| compound | space group | case | method | remark | result |
|---|---|---|---|---|---|
| In4BAs2PSb2 | Cm | -2.4% biaxial strain in the (001) plane, other dimensions held | HSE06 | - | calculated band gap 0.57 eV |
| CaCo2PSi | I4mm, No. 107 | - | PBEsol | - | formation energy -0.84 eV/atom |
| Al2AsSb | Pmm2 | - | PET-OMAD-S (machine-learned potential) | without LO-TO splitting | highest zone-center phonon frequency 351 cm-1 |
| CoPt8 | I4/mmm, No. 139 | - | EAM (force field) | - | shear modulus (Hill average) 73.62 GPa; Young's modulus (Hill average) 203.5 GPa; elastic constant C11 394.3 GPa; elastic constant C12 213.9 GPa; elastic constant C13 253.5 GPa; elastic constant C33 360.6 GPa |